Calculated properties

Formula; Symmetry; Theory; Mean atomic volume [Å^3/atom]
Ag2PtCl6; R-3; r²SCAN+rVV10; 22.1